First-principles data

* the reaction RhI2* → RhI* + I* on Al/Rh-terminated RhAl(110): rev-vdW-DF2 length of the breaking Rh-I bond in the transition state 3.45 Å, ν_imag of the transition state (magnitude, slab frozen) 39 cm⁻¹, Bader charge on the adsorbate in the transition state (net) -1.45 e, ZPE(TS) − ZPE(reactant state) -0.01 eV